According to r2SCAN+rVV10, the reaction Mo(CO)6 → Mo(CO)5* + CO at a full inhibitor layer of acetylacetone (enol) (bound by Hacac + NH2* → C5H7O2* + NH3; 3.4 per nm²) on a-Si$_{3}$N$_{4}$ surface bearing 4.3 NH$_{2}$ groups and 4.3 NH groups per nm² (1.16 nm² cell) (remark: not checked against measurements; from a constrained structure, not a true saddle; its edge-sharing tetrahedra may be unusually reactive; one patch of a glass that a learned potential made; the slab has a lower form) has a transition-state energy (relative to the separated reactants) of 5.44 eV, an activation barrier (from the adsorbed state) of 5.96 eV and a shift of the transition-state energy by the inhibitor (inhibited less uninhibited surface, each at its best site) of 4.90 eV.

According to r2SCAN+rVV10, the reaction Ru(tmm)(CO)3 → Ru(tmm)(CO)2* + CO* (Ru(tmm)(CO)3 = tricarbonyl(trimethylenemethane)ruthenium) at a full inhibitor layer of 3-hexyne (bound by hexyne → C6H9* + ½ H2; 3.4 per nm²) on bare W(110) surface (1.48 nm² cell) (remark: not checked against measurements; a higher saddle may lie on the way) has a transition-state energy (relative to the separated reactants) of 2.35 eV, an activation barrier (from the adsorbed state) of 2.85 eV and a shift of the transition-state energy by the inhibitor (inhibited less uninhibited surface, each at its best site) of 8.08 eV.

At the optB88-vdW//r2SCAN+rVV10 level, the reaction Ru(tmm)(CO)3 → Ru(tmm)(CO)2* + CO (Ru(tmm)(CO)3 = tricarbonyl(trimethylenemethane)ruthenium) at a full inhibitor layer of 1,3-dimethylimidazol-2-ylidene (bound by IMe + H* → C5H9N2*; 0.7 per nm²) on amorphous SiO$_{2}$ with 4.1 OH per 100 Å² of surface (1.45 nm² cell) (remark: not checked against measurements; from a constrained structure, not a true saddle; one patch of a glass that a learned potential made; the slab has a lower form) shows a transition-state energy (relative to the separated reactants) of 0.75 eV, an activation barrier (from the adsorbed state) of 1.65 eV and a shift of the transition-state energy by the inhibitor (inhibited less uninhibited surface, each at its best site) of 0.04 eV.

At the rev-vdW-DF2//r2SCAN+rVV10 level, the reaction O-H* + Ru(EtCp)2 → O-Ru(EtCp)* + EtCpH (Ru(EtCp)2 = bis(ethylcyclopentadienyl)ruthenium) at a full inhibitor layer of butylphosphonic acid (bound by BuPO3H2 + OH* → PC4H10O3* + H2O; 3.4 per nm²) on amorphous TiO$_{2}$ with 4.1 OH per 100 Å² of surface (1.46 nm² cell) (remark: not checked against measurements; from a constrained structure, not a true saddle; its electronic state is in doubt; one patch of a glass that a learned potential made) shows a transition-state energy (relative to the separated reactants) of 8.21 eV, an activation barrier (from the adsorbed state) of 9.03 eV and a shift of the transition-state energy by the inhibitor (inhibited less uninhibited surface, each at its best site) of 7.76 eV.

According to r2SCAN on r2SCAN+rVV10 geometries, the reaction B-O + H2O → B-OH + H-O of one molecule with one B-O bond in boron-doped amorphous silica (4 B per 15 Si, Si$_{30}$B$_{8}$O$_{72}$ supercell) (at one 1.37 Å bond picked as typical, with the attacked B bonded to 3 O, and the leaving O to 1 B and 1 Si at an angle of 130° to the bond) (remark: barely checked against measurements; the glass is a bond-switching model; probably about 0.2 eV too low, to judge by coupled cluster on molecules) has a transition-state energy (relative to the free gas and the empty glass) of 0.97 eV.

At the HSE06-D3(BJ)//r2SCAN+rVV10 level, the reaction O-H* + MoO2Cl2 → O-MoO2Cl* + HCl at a full inhibitor layer of acetylacetone (enol) (bound by Hacac + OH* → C5H7O2* + H2O; 3.0 per nm²) on hydroxylated monoclinic ZrO2(-111), with 4.5 bridging OH per nm² (1.33 nm² cell) (remark: not checked against measurements) shows a transition-state energy (relative to the separated reactants) of 0.36 eV, an activation barrier (from the adsorbed state) of 1.19 eV, a shift of the transition-state energy by the inhibitor (inhibited less uninhibited surface, each at its best site) of 2.69 eV, a reaction energy (from the separated reactants to the adsorbed products) of -0.59 eV and a reaction energy (from the separated reactants to the separated products) of -0.08 eV.

At the optB88-vdW//r2SCAN+rVV10 level, the reaction MoO2(acac)2 → C10H13MoO6* + H* (by C-H scission; MoO2(acac)2 = bis(acetylacetonato)dioxomolybdenum) at a full inhibitor layer of (dimethylamino)trimethylsilane (bound by SiMe3(NMe2) → SiC5H14N* + ½ H2; 2.0 per nm²), less one molecule per cell, on bare Mo(110) surface (1.54 nm² cell) (remark: not checked against measurements; its electronic state is in doubt) shows a transition-state energy (relative to the separated reactants) of -4.99 eV, an activation barrier (from the adsorbed state) of 0.22 eV, a shift of the transition-state energy by the inhibitor (inhibited less uninhibited surface, each at its best site) of 0.75 eV and a reaction energy (from the separated reactants to the adsorbed products) of -5.64 eV.

At the r2SCAN+rVV10 level, the reaction HfCp(NMe2)3 → C11H22HfN3* + H* (by C-H scission; HfCp(NMe2)3 = (cyclopentadienyl)tris(dimethylamido)hafnium) at a full inhibitor layer of iodoethane (bound by EtI → C2H4* + I* + ½ H2; 2.5 per nm²), less one molecule per cell, on bare Ru(0001) surface (1.57 nm² cell) (remark: not checked against measurements) shows a transition-state energy (relative to the separated reactants) of -1.19 eV, an activation barrier (from the adsorbed state) of 0.96 eV, a shift of the transition-state energy by the inhibitor (inhibited less uninhibited surface, each at its best site) of 1.86 eV and a reaction energy (from the separated reactants to the adsorbed products) of -1.85 eV.

At the r2SCAN on r2SCAN+rVV10 geometries level, the reaction Si-O + HF → Si-F + H-O of one molecule with one Si-O bond in BPSG dielectric containing three boron and two phosphorus atoms per 14 silicon atoms (represented by Si$_{28}$B$_{6}$P$_{4}$O$_{75}$) (at one 1.61 Å bond picked for a low product, with the attacked Si bonded to 4 O, and the leaving O to 1 B and 1 Si at an angle of 130° to the bond) (remark: barely checked against measurements; the glass is a bond-switching model; probably about 0.2 eV too low, to judge by coupled cluster on molecules) shows a transition-state energy (relative to the free gas and the empty glass) of 1.26 eV and an activation barrier (from the molecule's lowest state beside the bond) of 1.44 eV.

According to optB88-vdW//r2SCAN+rVV10, the reaction [C4H9O3P]H* + Hf(NMe2)4 → [C4H9O3P]Hf(NMe2)3* + HNMe2 (Hf(NMe2)4 = tetrakis(dimethylamido)hafnium) at a full inhibitor layer of butylphosphonic acid (bound by BuPO3H2 → PC4H10O3* + ½ H2; 5.4 per nm²), less one molecule per cell, on bare Cu(111) surface (1.48 nm² cell) (remark: not checked against measurements; the reference layer relaxed to a lower form) has a transition-state energy (relative to the separated reactants) of 0.61 eV, an activation barrier (from the adsorbed state) of 1.36 eV, a reaction energy (from the separated reactants to the adsorbed products) of 0.60 eV and a reaction energy (from the separated reactants to the separated products) of 0.13 eV.

According to r2SCAN on r2SCAN+rVV10 geometries, the reaction Al-O + H2 → Al-H + H-O of one molecule with one Al-O bond in Al$_{2}$O$_{3}$ in the amorphous state (at one 1.78 Å bond picked as typical, with the attacked Al bonded to 5 O, and the leaving O to 3 Al at angles of 129° and 136° to the bond) (remark: barely checked against measurements; a learned potential made the glass; other bonds change too; probably about 0.2 eV too low, to judge by coupled cluster on molecules; the search is unsure in glasses with a metal; the attacked bond doesn't fully break; a higher saddle may lie on the way) has a transition-state energy (relative to the free gas and the empty glass) of 3.06 eV and an activation barrier (from the molecule's lowest state beside the bond) of 2.66 eV.

At the r2SCAN on r2SCAN+rVV10 geometries level, the reaction Si-Si + HF → Si-F + H-Si of one molecule with one Si-Si bond in amorphous hydrogenated silicon carbide (a-SiC:H) containing 42 at.% hydrogen (Si$_{40}$C$_{44}$H$_{60}$ model) (lowest found in a search over such bonds) (remark: barely checked against measurements; the glass is a bond-switching model; probably about 0.2 eV too low, to judge by coupled cluster on molecules) shows a transition-state energy (relative to the free gas and the empty glass) of 0.82 eV.

At the rev-vdW-DF2//r2SCAN+rVV10 level, the reaction [C2H3O2]* + HfCl4 → Cl* + [C2H3O2]HfCl3 at a full inhibitor layer of acetic acid (bound by AcOH + OH* → C2H3O2* + H2O; 3.4 per nm²) on native oxide of tungsten, modeled as amorphous WO$_{3}$ with 4.1 OH per nm² (1.46 nm² cell) (remark: not checked against measurements; an unconfirmed saddle; one patch of a glass that a learned potential made) shows a transition-state energy (relative to the separated reactants) of 0.89 eV and an activation barrier (from the adsorbed state) of 2.03 eV.

At the r2SCAN+rVV10 level, the reaction [C4H7O]* + Mo(cht)(CO)3 → [C4H7O]Mo(cht)(CO)2* + CO (Mo(cht)(CO)3 = tricarbonyl(cycloheptatriene)molybdenum) at a full inhibitor layer of butanal (bound by butanal → C4H7O* + ½ H2; 5.6 per nm²), less one molecule per cell, on bare TiN(100) surface (1.78 nm² cell) (remark: not checked against measurements; a spectator ligand has slipped on or left its metal; from a constrained structure, not a true saddle) shows a transition-state energy (relative to the separated reactants) of 1.08 eV and an activation barrier (from the adsorbed state) of 1.75 eV.

According to r2SCAN+rVV10, the reaction [C4H12NSi]* + Ru(tmm)(CO)3 → [C4H12NSi]Ru(tmm)(CO)2* + CO (Ru(tmm)(CO)3 = tricarbonyl(trimethylenemethane)ruthenium) at a full inhibitor layer of bis(dimethylamino)dimethylsilane (bound by SiMe2(NMe2)2 + H* → SiC4H12N* + C2H7N; 1.7 per nm²), less one molecule per cell, on amorphous HfO$_{2}$ with 6.7 OH per 100 Å² of surface (1.19 nm² cell) (remark: not checked against measurements; an unconfirmed saddle; one patch of a glass that a learned potential made) has a transition-state energy (relative to the separated reactants) of 1.61 eV and an activation barrier (from the adsorbed state) of 2.53 eV.

According to rev-vdW-DF2//r2SCAN+rVV10, the reaction O-[C4H12NSi]* + MoCl5 → O-MoCl4* + [C4H12NSi]Cl at a full inhibitor layer of bis(dimethylamino)dimethylsilane (bound by SiMe2(NMe2)2 + H* → SiC4H12N* + C2H7N; 1.9 per nm²) on model Ru native oxide: disordered RuO$_{2}$ overlayer on Ru(0001), 3.8 OH per nm² (1.57 nm² cell) (remark: not checked against measurements; a structure isn't fully relaxed; from a constrained structure, not a true saddle; its electronic state is in doubt; one patch of a glass that a learned potential made; the true top may be higher) has a transition-state energy (relative to the separated reactants) of 1.82 eV.